DFT results

Crystal & System & Theory & Mean Bader charge of Ta [e] & Mean Bader charge of Zr [e] & Mean Bader charge of Ca [e] & Mean Bader charge of O [e] \\
\hline
ZrO2 + 3.12 at.% Ca + 6.25 at.% Ta (cation basis), orthorhombic Pbca, antipolar & zero external stress, random alloy modelled by one Zr29Ta2CaO64 SQS & r²SCAN+rVV10 & 3.04 & 2.69 & 1.58 & -1.34 \\